RPBE//rev-vdW-DF2 gives the reaction Ni(CH2CHCH)(Cp)* → Ni(Cp)* + CH2CHCH* on Si-terminated NiSi2(111) (remark: DFT didn't follow the whole path) an activation barrier relative to the adsorbed reactant of 0.20 eV. optB88-vdW//rev-vdW-DF2 predicts that the reaction CH3CC* → CH2CC* + H* on Si-terminated C49-TiSi2(021) (axes a < c < b) (remark: the same calculation in rev-vdW-DF2 missed its lab check) has an activation barrier relative to the adsorbed reactant of 1.16 eV. optB88-vdW//rev-vdW-DF2 gives the elementary step RuO3* + * → RuO2* + O* on Ru(10-11) (remark: the same calculation in rev-vdW-DF2 missed its lab check) an activation barrier relative to the adsorbed reactant of 0.10 eV and an energy of the activated complex relative to the reactant in the gas phase of -5.47 eV. rev-vdW-DF2 gives the reaction HN(CH3)2* → N(CH3)2* + H* on Mo(111) (remark: this method missed its lab check) an activation barrier relative to the adsorbed reactant of 0.75 eV and an energy of the activated complex relative to the reactant in the gas phase of -0.56 eV. r2SCAN+rVV10//rev-vdW-DF2 gives SiCl2CH2CHCH2* → CH2CHCH2* + SiCl2* on Ni-terminated δ-Ni2Si(100) (b < a < c) (remark: the same calculation in rev-vdW-DF2 missed its lab check) an activation barrier relative to the adsorbed reactant of 1.04 eV. rev-vdW-DF2 gives I atom transfer from adsorbed SiH2I2 to the Si-terminated (112) surface of tetragonal MoSi2, leaving SiH2I* (remark: this method missed its lab check) an activation barrier relative to the adsorbed reactant of 0.18 eV and an energy of the activated complex relative to the reactant in the gas phase of -0.46 eV. r2SCAN+rVV10//rev-vdW-DF2 gives Pt(CH3)(CO)2* → Pt(CH3)(CO)* + CO* on Si-terminated PtSi(011) (lattice parameters b < a < c) (remark: the same calculation in rev-vdW-DF2 missed its lab check) an activation barrier relative to the adsorbed reactant of 0.27 eV. RPBE//rev-vdW-DF2 predicts that the elementary step Rh(C2H4)2* + * → Rh(C2H4)* + C2H4* on Rh(211) (remark: a pose with a barely broken bond is lower; the barrier may be too low, as DFT didn't follow the whole path; an earlier saddle may be higher) has an activation barrier relative to the adsorbed reactant of 0.56 eV. optB88-vdW//rev-vdW-DF2 gives the reaction Ir(acac)3* → Ir(acac)2* + acac* on Si-terminated IrSi(011) (axes b < a < c) (acac: acetylacetonate) (remark: the same calculation in rev-vdW-DF2 missed its lab check; DFT didn't follow the whole path) an activation barrier relative to the adsorbed reactant of 1.26 eV and an energy of the activated complex relative to the reactant in the gas phase of -0.85 eV. rev-vdW-DF2 gives the reaction CH3OH* → CH3* + OH* on Al/Co-terminated CoAl(110) (remark: this method missed its lab check; the program warned about an electronic state) an activation barrier relative to the adsorbed reactant of 1.21 eV and an energy of the activated complex relative to the reactant in the gas phase of 0.60 eV. RPBE//rev-vdW-DF2 gives the reaction Al(CH2CHCH2)(N(CH3)2)* → Al(CH2CHCH2)* + N(CH3)2* on Al/Rh-terminated RhAl(110) an activation barrier relative to the adsorbed reactant of 0.83 eV. rev-vdW-DF2 gives the splitting of surface-bound SiCl into adsorbed chlorine and silicon atoms on Cu(111) (remark: this method missed its lab check) an activation barrier relative to the adsorbed reactant of 0.59 eV. RPBE//rev-vdW-DF2 gives the reaction Ir(C2H4)(Cp)* → Ir(Cp)* + C2H4* on Ir(211) an activation barrier relative to the adsorbed reactant of 0.35 eV. rev-vdW-DF2 predicts that the reaction Ti(HN(CH3)2)(NH2)(Cp)* → Ti(NH2)(Cp)* + HN(CH3)2* on N/Ti-terminated TiN(100) (remark: this method missed its lab check) has an activation barrier relative to the adsorbed reactant of 0.24 eV. optB88-vdW//rev-vdW-DF2 predicts that the reaction SiICH3* → SiCH3* + I* on Si-terminated tetragonal WSi2(112) (remark: the same calculation in rev-vdW-DF2 missed its lab check; the saddle is mainly another motion than the bond's breaking) has an activation barrier relative to the adsorbed reactant of 0.15 eV. RPBE//rev-vdW-DF2 gives the cleavage of cyclo[CH(SiCl3)CHCHCHCH]* to C5H5* and SiCl3* over Si-terminated RhSi(011) (MnP-type cell with b < a < c) an activation barrier relative to the adsorbed reactant of 1.75 eV and an energy of the activated complex relative to the reactant in the gas phase of 1.27 eV. rev-vdW-DF2 predicts that the fragmentation Ta(NH2)(HF)F2(a) → Ta(NH2)F2(a) + HF(a) on (10-11)-oriented ε-TaN with nitrogen termination (remark: this method missed its lab check; a reactant or product has no intact minimum) has an activation barrier relative to the adsorbed reactant of 0.11 eV. r2SCAN+rVV10//rev-vdW-DF2 predicts that the fragmentation of surface-bound [Al(CH3CH(CH2)CH3)2(acac)] into Al(CH3CH(CH2)CH3)2 and acac adsorbates on the aluminum/scandium-terminated (111) facet of Al3Sc (acac: acetylacetonate) (remark: the same calculation in rev-vdW-DF2 missed its lab check; DFT didn't follow the whole path) has an activation barrier relative to the adsorbed reactant of 0.47 eV and an energy of the activated complex relative to the reactant in the gas phase of -1.23 eV. r2SCAN+rVV10//rev-vdW-DF2 predicts that scission of chemisorbed CH3C(C)C(CH2)CH3 into adsorbed CH3C(C)C(CH)CH3 and adsorbed H on CsCl-type RuSi(110) with Ru/Si termination (remark: the same calculation in rev-vdW-DF2 missed its lab check) has an activation barrier relative to the adsorbed reactant of 0.72 eV. r2SCAN+rVV10//rev-vdW-DF2 predicts that the splitting of Al(C2H5)Cl2* into AlCl2* and C2H5* on the Al3Ti(110) surface with aluminum as the outermost layer (remark: the same calculation in rev-vdW-DF2 missed its lab check; the top lies below the separated reactants or products) has an activation barrier relative to the adsorbed reactant of 0.38 eV and an energy of the activated complex relative to the reactant in the gas phase of -1.55 eV. RPBE//rev-vdW-DF2 predicts that the reaction AlH(N(CH3)2)* → AlH* + N(CH3)2* on Al-terminated θ-CuAl2(001) (remark: the surface itself rearranges) has an activation barrier relative to the adsorbed reactant of 0.85 eV. RPBE//rev-vdW-DF2 predicts that the reaction MoHCp2* → MoH(Cp)* + (Cp)* on Si-terminated Mo3Si(110) has an activation barrier relative to the adsorbed reactant of 0.39 eV. r2SCAN+rVV10//rev-vdW-DF2 gives the elementary step AlHI2* → AlI2* + H* on the Al-terminated (110) surface of γ-TiAl (remark: the same calculation in rev-vdW-DF2 missed its lab check; the slab's lower magnetic state isn't used) an activation barrier relative to the adsorbed reactant of 0.18 eV and an energy of the activated complex relative to the reactant in the gas phase of -2.31 eV.